Calculated properties

PBEsol on rescaled r²SCAN geometries run on Mo (molybdenum) (Im-3m), pair of substitutional Cl and S atoms on the Mo sublattice, separated by 4.49 Å in a supercell with 108 lattice sites, nominal site-to-site distance 4.46 Å, 1 host atom adjacent to both (remark: the same calculation in r2SCAN missed its lab check on indium's pairs in Cu and Ag; may not be converged with the k-mesh) finished: binding energy (positive if they attract) = -0.012 eV
DFT-r2SCAN run on amorphous 3:1:1 indium-gallium-zinc oxide, O atom (bonded to 2 In, 1 Ga and 1 Zn; 2.62 Å from the defect) at an O vacancy holding two H (charge +2; as one H on metal and a hydroxyl; the missing O was bonded to 1 In and 2 Ga; nearest metals Ga at 1.9 Å, Ga at 2.2 Å, In at 2.8 Å, In at 3.4 Å and In at 3.5 Å) (remark: such values missed their lab check; a learned potential made the glass) finished: quadrupole coupling C_Q of ¹⁷O = -2.76 MHz, field-gradient asymmetry η = 0.12
HSE06-D3(BJ)//r²SCAN+rVV10 run on (101) face of α-cristobalite (SiO2) bearing 4.9 single silanols (≡Si–OH) per square nanometre, reaction Ga-O-H* + Sn(NMe2)4 → Ga-O-Sn(NMe2)3* + HNMe2 (next cycle's ligand exchange; following O-H* + GaMe3 → O-GaMe2* + CH4 and then O-GaMe2* + H2O → O-GaMe(OH)* + CH4 and then O-GaMe(OH)* + H2O → O-Ga(OH)2* + CH4; the grafted Ga is bonded to one O and one OH of the surface), simulation cell of area 1.63 nm² (remark: the starting surface has a lower form) finished: lowest unoccupied level of the slab (after the step, with any gaseous product gone, relative to vacuum) = -1.77 eV
DFT-r2SCAN run on F-43m BAs with [Sn_B] = 1.1×10²¹ cm⁻³ (3.12% of B sites), periodic dopants in charge state q = 0, undoped lattice parameters from r2SCAN (remark: not checked against measurements) finished: change from spin-orbit coupling in the Fermi level's depth in the band (undoped host with as many electrons in rigid bands) = 0.000 eV
r²SCAN on HSE06 geometries run on monoclinic HfO2 (P21/c), S on O's site next to S on O's site, charge +1, spin 1/2, on the O site with 3 Hf at a mean 2.08 Å and the O site with 3 Hf at a mean 2.08 Å, about C1 symmetry, nucleus: O with 4 Hf at 2.17 to 2.24 Å, 2.78 Å from the atom with the most spin (remark: this charge is never the stable one; in a test radical the isotropic part was over 25% off the all-electron value) finished: isotropic ¹⁷O hyperfine coupling a = -20.4 MHz, axial ¹⁷O hyperfine coupling b (A∥ = a + 2b) = -5.52 MHz
RPBE on rescaled r²SCAN geometries run on Ta2Si (ditantalum silicide) (I4/mcm), freestanding 1.6-nm-thick (110)-oriented thin film, 15 atomic layers thick, terminated on each side by Ta 0.75 Å above the next Si plane before relaxation, current in the [1-1-1] direction at 300 K (remark: not checked against measurements) finished: ballistic conductance per width = 10.3 G₀/nm, ballistic conductance per cross-sectional area = 0.496 ×10¹⁵ S/m², ratio to the bulk's ballistic conductance per area = 1.12, ratio to the bulk's conductivity (at the same constant relaxation time) = 0.906
RPBE run on Ru substituting for Mo at the tetragonal MoSi2(110)/Ti-terminated TiN(111) coincidence interface, one solute per 0.71 nm² of interface, lattice-matched at 4:9 surface cells with a 0.1° twist, mismatch strain of 0.9% and 0.6% taken up by TiN (remark: not checked against measurements; an idealized interface, with no sites tried inside the TiN) finished: segregation energy from a substitutional site in bulk MoSi2 (negative if bound) (most stable site) = -0.83 eV
PBE0-D3(BJ)/SMD//B3LYP-D4 run on solution-phase reaction Si(OH)2(NH2)(NHSiH3) + H2O2 → SiH3(NH2) + Si(OH)2(NH2)(OOH) (solvent: water), 1 M undissociated species in pure water, implicit solvent only (remark: checked against only a few measurements) finished: Gibbs energy of reaction at 25 °C = -14.0 kJ/mol
PBEsol ΔSCF on HSE06 geometries run on SiO2/4H-SiC(11-20), O atom (bonded to 1 C at 1.42 Å and 1 Si at 1.68 Å with an angle of 116°; 1.4 Å from the defect's centre; 0.4 Å into the amorphous SiO2 from the interface) at a Si vacancy (charge +1; spin moment 1 μB; 0.7 Å into the 4H-SiC from the interface) in a stack (remark: atoms' shifts narrowly missed their lab check; one small model of the interface; the mean of any spin-split line; includes a wider rearrangement of the stack; atoms move off their sites) finished: core-level O 1s binding-energy shift (relative to the mean line inside the amorphous SiO2 without the defect) = 0.28 eV
DFT-PBEsol run on MoSi2 (I4/mmm), antisite disorder, long-range order parameter 0.90, where 1 is ordered and 0 random, begun with parallel moments (remark: relaxed without spin) finished: mean size of an atom's magnetic moment = 0.00 μB, largest size of an atom's magnetic moment = 0.00 μB
DFT-r2SCAN run on an extra Sb atom in amorphous sp²-bonded BN, charge +3, Fermi level at mid-gap, mean over cells' lowest sites (remark: not checked against measurements; the glass is a bond-switching model; the glass settled further in some cells) finished: solution energy (against bulk Sb) = 4.49 eV, solution energy (against a free Sb atom) = 1.95 eV
LAK on r²SCAN geometries run on InSb:P (F-43m, N_P = 4.5×10²⁰ cm⁻³, 3.12% of Sb sites), regular array of uncharged dopant atoms, r2SCAN+rVV10-optimized cell of the undoped host, spin-orbit effects omitted (remark: the same calculation in HSE06 missed its lab check) finished: calculated change in the band gap on doping (between the host-like band edges) = -0.064 eV